Crystal & Space group & Case & Functional & Remark & Result \\
\hline
Pb7Bi4Se13 & C2/m & +0.5% uniaxial strain along [100] & GFN1-xTB (tight binding) & - & ΔE vs. the undeformed cell 0.095 meV atom⁻¹; uniaxial stress σ (positive in tension) 0.227 GPa \\
zinc-blende CdTe & F-43m & +2.4% biaxial strain in the (001) plane & PBE+D3(BJ) & - & ΔE vs. the undeformed cell 4.537 meV atom⁻¹; avg. in-plane stress (+ = tension) 0.842 GPa \\
Mg4Zn3O7 & R3m & +1% biaxial strain parallel to (0001), zero out-of-plane strain & rigid-ion Morse (force field) & - & ΔE vs. the undeformed cell 2.430 meV atom⁻¹; avg. in-plane stress (+ = tension) 4.072 GPa \\
ordered Hf0.75Zr0.25O2 & Amm2 & +1.6% biaxial strain parallel to (001), zero out-of-plane strain & MACE-MPA-0+D3(BJ) (machine-learned potential) & - & ΔE vs. the undeformed cell 10.48 meV atom⁻¹; avg. in-plane stress (+ = tension) 9.027 GPa \\
molybdenum ditelluride (MoTe2) & - & ultrathin sheet, uniaxial strain ε_yy = +1.6%, y in-plane and ⊥ shortest lattice vector & CHGNet 0.3.0+D3(BJ) (machine-learned potential) & - & ΔE vs. the undeformed cell 1.553 meV atom⁻¹; in-plane uniaxial stress (+ tensile, − compressive) 0.855 N/m \\
InGaO3 & Cm & [001] axis strained uniaxially by +0.8% & DFT-PBEsol & - & ΔE vs. the undeformed cell 0.324 meV atom⁻¹; uniaxial stress σ (positive in tension) 1.070 GPa \\
Au3TaS2Te2 & Cmm2 & -2.4% (010) biaxial strain & MACE-MPA-0 (machine-learned potential) & - & ΔE vs. the undeformed cell 4.232 meV atom⁻¹; avg. in-plane stress (+ = tension) -1.077 GPa \\
carbon (C) & - & ultrathin sheet, uniaxial strain ε_yy = -1%, y in-plane and ⊥ shortest lattice vector & DFT-r2SCAN & doubtful: the k-mesh, or the interpolation on it, may be too coarse & ΔE vs. the undeformed cell 2.933 meV atom⁻¹; in-plane uniaxial stress (+ tensile, − compressive) -3.404 N/m \\